First-principles data

formula, case, functional, remark, AR_↑ [fΩ m²], spin-down specific resistance [fΩ m²]
Co substituting for Al at the Σ7 (321)[-111] symmetric tilt grain boundary in CsCl-type NiAl, 1.09 solute atoms per nm², r²SCAN + Landauer transport, this method missed its lab check on pure metals' clean boundaries; what a magnetic solute adds depends strongly on the functional; may not be converged, 1.40, 1.65
Σ7 (0001) twist grain boundary in hcp Ti, -, r²SCAN + Landauer transport, this method missed its lab check; may not be converged, 3.73, 3.95
substitutional Mn on Si sites at the (131) twin boundary in C54 TiSi₂, "coverage of 1.37 solute atoms per nm², with c the longest axis and a the shortest", r²SCAN + Landauer transport, this method missed its lab check on pure metals' clean boundaries; what a magnetic solute adds depends strongly on the functional; may not be converged, 3.65, 3.76
Co-doped (21-31) twin boundary in hcp Ru, "substitutional solute on the Ru site, 3.21 atoms nm⁻²", LDA + Landauer transport, the same calculation in r2SCAN missed its lab check on pure metals' clean boundaries; what a magnetic solute adds depends strongly on the functional; the functionals differ on the solute's moment; may not be converged; its magnetic state is unsure, 1.52, 1.52